Na2CuSbTe3 (P2_13) by hybrid DFT (HSE06) => calculated band gap 1.55 eV
Cs2NaYH3F3 (R-3m) by hybrid DFT (HSE06) => calculated band gap 4.18 eV